Calculated properties

Formula  Symmetry  Case  Theory  Remark  Result
trigonal Ca2CdO3  P-3m1  in the Ca2MgO3 lattice  PBEsol+D3(BJ)  -  hole effective mass m_h* harmonically averaged over directions 0.736 mₑ
Sr2PbO4  I4/mmm  -  DFT (PBEsol)  -  hole effective mass m_h* harmonically averaged over directions 1.406 mₑ
B2PAs  R3m  +1.2% biaxial strain in the (10-10) plane  DFT (PBEsol)  -  hole effective mass m_h* harmonically averaged over directions 0.256 mₑ; strain energy per atom 4.242 meV atom⁻¹; average in-plane stress (tensile positive) 4.507 GPa
TiSi2C3  Cmc21  -  r2SCAN meta-GGA  -  hole effective mass m_h* harmonically averaged over directions 0.832 mₑ
Sn7SSe5Te  R3m  -  r2SCAN meta-GGA  doubtful: the gap is so narrow that the bands may be inverted  hole effective mass m_h* harmonically averaged over directions 0.213 mₑ
tetragonal LiAgB2S4  I-4  +2.25% shear deformation between [110] and [001]  HSE06 hybrid DFT  doubtful  hole effective mass m_h* harmonically averaged over directions 1.026 mₑ
trigonal Ba2ZnO3  P-3m1  -  rMS-RPBEl  -  hole effective mass m_h* harmonically averaged over directions 1.008 mₑ
orthorhombic TaOBr3  Aem2  -  r2SCAN meta-GGA  doubtful  hole effective mass m_h* harmonically averaged over directions 2.052 mₑ
tetragonal C4H12Cl2CoN20  P4nc  -  r2SCAN meta-GGA  doubtful  hole effective mass m_h* harmonically averaged over directions 1.583 mₑ
monoclinic C6H18Si2Te  C2/c  -  r²SCAN+rVV10  -  hole effective mass m_h* harmonically averaged over directions 3.141 mₑ
monoclinic CuHgAlTe3  Cm  -  PBEsol+U  -  hole effective mass m_h* harmonically averaged over directions 0.135 mₑ
C10H6Cl2N2S2  P-1  -  r²SCAN+D3(BJ)  doubtful  hole effective mass m_h* harmonically averaged over directions 5.971 mₑ